{"compound": "Mn2Fe4MgZnN2", "space_group": "I4/mmm", "method": "PET-OMat-S (machine-learned potential)", "transverse speed of sound in a polycrystal [km/s]": 2.912, "elastic Debye temperature [K]": 428.2}
{"compound": "Zr3TaSe8", "space_group": "R-3m, No. 166", "system": "ultrathin sheet, 1-layer", "method": "rVV10", "formation energy [eV/atom]": -1.05}
{"compound": "Ba3Ti3PO8", "space_group": "P1, No. 1", "system": "distant pair", "method": "r2SCAN meta-GGA", "remark": "doubtful", "interaction energy of the pair (negative for attraction) [eV]": -1.664}
{"compound": "SrMnF5", "space_group": "C2/c, No. 15", "system": "oxygen dopant on a fluorine site (O_F) (site 1 of 3), substitution level 1/20", "method": "WC", "remark": "not the ground state", "net spin moment of the cell [μB]": 15, "largest spin moment on one atom [μB]": 3.629}